First-principles data

According to DFT (r2SCAN), the scandium hafnium niobium nitride Sc₂Hf₃NbN₆ [C2/m, no. 12] has a resistivity × MFP, worst axis of 26.7 ×10⁻¹⁶ Ω m².